DFT results

Compound  Symmetry  System  Theory  Defect formation energy [eV]
Rh2CaB2  Fddd  neutral calcium antisite on the rhodium site (Ca_Rh), vs. pure elements, 30 atoms/cell  DFT (PBEsol)  4.4